Within LAK on r2SCAN geometries, an O atom (bonded to 2 In and 1 Ga; 2.95 Å from the defect) at an O vacancy (charge 0; the missing O was bonded to 3 In and 1 Ga; nearest metals In at 2.1 Å, In at 2.1 Å, Ga at 2.2 Å, In at 2.4 Å and In at 2.6 Å) in amorphous In-Ga-Zn-O (In:Ga:Zn = 3:1:1) (remark: such values missed their lab check; a learned potential made the glass; it may ionize in a larger cell) is found to have a ¹⁷O quadrupolar coupling constant C_Q of 3.76 MHz.

An O atom (bonded to 2 In and 2 Zn at 1.94 to 2.25 Å) in amorphous In-Ga-Zn-O (In:Ga:Zn = 2:1:1) (defect-free, quenched sample 6) was studied in r2SCAN with semicore states (remark: such values missed their lab check; a learned potential made the glass), where its ¹⁷O quadrupolar coupling constant C_Q equals 2.06 MHz.

Within HSE06 on r2SCAN geometries, an O atom (bonded to 3 In at 2.05 to 2.14 Å) in amorphous indium gallium oxide with an atomic In:Ga ratio of 2:1 (defect-free, quenched sample 2) (remark: such values missed their lab check; a learned potential made the glass) is found to have a ¹⁷O quadrupolar coupling constant C_Q of 2.43 MHz.

Within LAK on r2SCAN geometries, an O atom (bonded to 1 In and 2 Ga at 1.81 to 2.21 Å) in amorphous In-Ga-Zn-O (In:Ga:Zn = 3:1:2) (defect-free, quenched sample 4) (remark: such values missed their lab check; a learned potential made the glass) is found to have a ¹⁷O quadrupolar coupling constant C_Q of 4.77 MHz.

Within LAK on r2SCAN geometries, an O atom (bonded to 2 In, 1 Ga and 1 Zn; 3.70 Å from the defect) at an O vacancy (charge +2; the missing O was bonded to 2 In and 2 Ga; nearest metals Ga at 2.3 Å, In at 2.3 Å, Ga at 2.6 Å, In at 2.6 Å and In at 3.4 Å) in amorphous In-Ga-Zn-O (In:Ga:Zn = 4:2:3) (remark: such values missed their lab check; a learned potential made the glass; the sign means little, as η is near 1) is found to have a ¹⁷O quadrupolar coupling constant C_Q of -2.28 MHz.

Within HSE06 on r2SCAN geometries, an O atom (bonded to 2 In and 2 Zn; 3.68 Å from the defect) at interstitial H (charge +1; as a hydroxyl; nearest metals Zn at 2.5 Å, Zn at 2.6 Å, In at 2.8 Å, Zn at 2.8 Å and Zn at 2.9 Å) in amorphous In-Ga-Zn-O (In:Ga:Zn = 1:1:2) (remark: such values missed their lab check; a learned potential made the glass) is found to have a ¹⁷O quadrupolar coupling constant C_Q of -3.93 MHz.

Within HSE06 on r2SCAN geometries, an O atom (bonded to 2 In and 2 Ga; 3.39 Å from the defect) at interstitial H (charge +1; as a hydroxyl; nearest metals Ga at 2.4 Å, In at 2.5 Å, Ga at 2.5 Å, In at 2.5 Å and In at 2.6 Å) in amorphous indium gallium oxide with an atomic In:Ga ratio of 3:1 (remark: such values missed their lab check; a learned potential made the glass; the structure isn't a minimum in HSE06) is found to have a ¹⁷O quadrupolar coupling constant C_Q of 3.09 MHz.

Within r2SCAN, an O atom (bonded to 3 Ga; 3.03 Å from the defect) at interstitial H (charge -1; as a hydroxyl; nearest metals Ga at 2.4 Å, Zn at 2.5 Å, Zn at 2.5 Å, Zn at 2.9 Å and Ga at 3.1 Å) in reduced-density amorphous InGaZnO4 (ρ = 5.53 g cm⁻³) (remark: such values missed their lab check; a learned potential made the glass; it may ionize in a larger cell; metals trap two of the electrons, and in HSE06 such forms are almost never as stable as charge +1; includes a lasting rearrangement of the glass) is found to have a ¹⁷O quadrupolar coupling constant C_Q of 5.56 MHz and an asymmetry parameter of the nuclear quadrupole interaction of 0.40.

An O atom (bonded to 3 In and 1 Zn; 3.33 Å from the defect) at an O vacancy (charge 0; the missing O was bonded to 1 In, 1 Ga and 1 Zn; nearest metals Zn at 1.5 Å, Ga at 1.7 Å, In at 2.7 Å, Zn at 3.2 Å and Zn at 3.4 Å) in amorphous In-Ga-Zn-O (In:Ga:Zn = 5:1:6) was studied in r2SCAN (remark: such values missed their lab check; a learned potential made the glass; it may ionize in a larger cell), where its ¹⁷O quadrupolar coupling constant C_Q equals 1.97 MHz and its asymmetry parameter of the nuclear quadrupole interaction equals 0.86.

An O atom (bonded to 3 In; 3.49 Å from the defect) at interstitial H (charge -1; as a hydroxyl; nearest metals In at 2.5 Å, Zn at 2.5 Å, In at 2.9 Å, Zn at 3.0 Å and In at 3.2 Å) in amorphous In-Ga-Zn-O (In:Ga:Zn = 2:2:1) was studied in HSE06 on r2SCAN geometries (remark: such values missed their lab check; a learned potential made the glass; metals trap two of the electrons, and in HSE06 such forms are almost never as stable as charge +1; includes a lasting rearrangement of the glass), where its ¹⁷O quadrupolar coupling constant C_Q equals 5.81 MHz.

An O atom (bonded to 3 Ga at 1.84 to 1.89 Å) in amorphous Ga-Zn oxide (Ga:Zn = 1:1) (defect-free, quenched sample 2) was studied in LAK on r2SCAN geometries (remark: such values missed their lab check; a learned potential made the glass), where its ¹⁷O quadrupolar coupling constant C_Q equals 5.74 MHz.

An O atom (bonded to 4 In; 3.90 Å from the defect) at an O vacancy (charge 0; the missing O was bonded to 4 In; nearest metals In at 1.8 Å, In at 2.2 Å, In at 2.3 Å, In at 2.5 Å and In at 3.7 Å) in amorphous In-Ga-Zn-O (In:Ga:Zn = 5:1:3) was studied in r2SCAN (remark: such values missed their lab check; a learned potential made the glass), where its ¹⁷O quadrupolar coupling constant C_Q equals 2.22 MHz and its asymmetry parameter of the nuclear quadrupole interaction equals 0.83.

An O atom (bonded to 1 In, 2 Ga and 1 Zn at 1.89 to 2.17 Å) in amorphous In-Ga-Zn-O (In:Ga:Zn = 1:1:4) (defect-free, quenched sample 3) was studied in r2SCAN with semicore states (remark: such values missed their lab check; a learned potential made the glass), where its ¹⁷O quadrupolar coupling constant C_Q equals 1.27 MHz.

Within LAK on r2SCAN geometries, an O atom (bonded to 4 Zn at 1.96 to 2.10 Å) in amorphous gallium zinc oxide with an atomic Ga:Zn ratio of 1:5 (defect-free, quenched sample 2) (remark: such values missed their lab check; a learned potential made the glass) is found to have a ¹⁷O quadrupolar coupling constant C_Q of 4.83 MHz.

An O atom (bonded to 1 In and 2 Ga; 3.85 Å from the defect) at interstitial H (charge +1; as a hydroxyl; nearest metals Ga at 2.5 Å, In at 2.7 Å, Zn at 2.7 Å, In at 2.9 Å and Ga at 2.9 Å) in amorphous In-Ga-Zn-O (In:Ga:Zn = 1:2:1) was studied in HSE06 on r2SCAN geometries (remark: such values missed their lab check; a learned potential made the glass), where its ¹⁷O quadrupolar coupling constant C_Q equals 5.52 MHz.

An O atom (bonded to 1 In and 2 Ga; 3.13 Å from the defect) at an O vacancy holding two H (charge +2; as one H on metal and a hydroxyl; the missing O was bonded to 3 Ga; nearest metals Ga at 1.8 Å, Ga at 2.4 Å, Ga at 2.8 Å, Ga at 2.9 Å and Ga at 3.1 Å) in amorphous In-Ga-Zn-O (In:Ga:Zn = 1:4:1) was studied in LAK on r2SCAN geometries (remark: such values missed their lab check; a learned potential made the glass), where its ¹⁷O quadrupolar coupling constant C_Q equals 4.86 MHz.